Computed values

[MACE-MPA-0 (machine-learned potential)] TiAl3C3 (P63/mmc), (0001) plane strained biaxially by -2%: energy difference ΔE with respect to the unstrained lattice = 14.15 meV atom⁻¹, average of the two in-plane principal stresses (tension taken as positive) = -10.65 GPa
[MACE-MPA-0 (machine-learned potential)] Co2NiSn2S2 (C2/m), uniaxial [001] strain of -1%: energy difference ΔE with respect to the unstrained lattice = 0.687 meV atom⁻¹, uniaxial stress (+ tensile, − compressive) = -1.402 GPa
[MACE-MPA-0 (machine-learned potential)] Ge3Si3N8 (Pm), -1% uniaxial strain along [001]: energy difference ΔE with respect to the unstrained lattice = 0.899 meV atom⁻¹, uniaxial stress (+ tensile, − compressive) = -2.476 GPa
[vdW-DF-C09] hexagonal GaP, uniaxial [11-20] strain of -1.2%: energy difference ΔE with respect to the unstrained lattice = 1.234 meV atom⁻¹, uniaxial stress (+ tensile, − compressive) = -1.566 GPa
[PET-MAD-S 1.6 (machine-learned potential)] ZrNiAl (P-62m), -1% biaxial strain in the (11-20) plane: energy difference ΔE with respect to the unstrained lattice = 2.218 meV atom⁻¹, average of the two in-plane principal stresses (tension taken as positive) = -2.232 GPa
[Vashishta (force field)] InP, uniaxial [110] strain of -2%: energy difference ΔE with respect to the unstrained lattice = 2.693 meV atom⁻¹, uniaxial stress (+ tensile, − compressive) = -1.704 GPa
[PET-OMAD-S (machine-learned potential)] NbZrSi2O8 (I-4m2), (110) plane strained biaxially by -3%: energy difference ΔE with respect to the unstrained lattice = 18.55 meV atom⁻¹, average of the two in-plane principal stresses (tension taken as positive) = -9.384 GPa
[Tersoff (force field)] 3C-SiC, (111) plane strained biaxially by +2%: energy difference ΔE with respect to the unstrained lattice = 14.70 meV atom⁻¹, average of the two in-plane principal stresses (tension taken as positive) = 10.96 GPa
[PET-OMat-S (machine-learned potential)] gamma′-Pt3Al, uniaxial [110] strain of -1.5%: energy difference ΔE with respect to the unstrained lattice = 2.621 meV atom⁻¹, uniaxial stress (+ tensile, − compressive) = -3.852 GPa
[LDA] In3Sn2 (Fmmm), +2.4% biaxial strain in (001), no Poisson relaxation (remark: doubtful): energy difference ΔE with respect to the unstrained lattice = 9.597 meV atom⁻¹
[PBEsol] LaYO3 (P3m1), +3% uniaxial strain along [11-20]: energy difference ΔE with respect to the unstrained lattice = 2.700 meV atom⁻¹, uniaxial stress (+ tensile, − compressive) = 2.227 GPa
[PBEsol] HfZrGe4Si2O16 (C2/m), -1.5% biaxial strain in the (001) plane: energy difference ΔE with respect to the unstrained lattice = 5.307 meV atom⁻¹, average of the two in-plane principal stresses (tension taken as positive) = -5.537 GPa